DFT results

Compound	Symmetry	Theory	Voigt–Reuss–Hill shear modulus [GPa]	E_VRH [GPa]	Stiffness matrix element C11 [GPa]	Stiffness matrix element C12 [GPa]	Stiffness matrix element C13 [GPa]	Stiffness matrix element C33 [GPa]
rhombohedral LiAlSe2	R-3m, rhombohedral	PET-OMat-S (machine-learned potential)	28.83	72.03	118.7	34.22	18.31	70.41
Cu2TlGaS4	I-4	PBEsol	28.77	76.66	99.26	64.31	64.71	99.25